We ran r²SCAN on the Σ51 (772)[1-10] symmetric tilt grain boundary in bcc Mo (remark: this method missed its lab check) and found that its specific grain boundary energy is 2.039 J m⁻² and its excess volume per unit interface area is 0.27 Å.
When the asymmetric 27.8° grain boundary (2 -8 7)/(-10 4 1) (Σ13) in fcc Ir is calculated with r²SCAN (remark: not checked against measurements), the specific grain boundary energy is 1.68 J m⁻².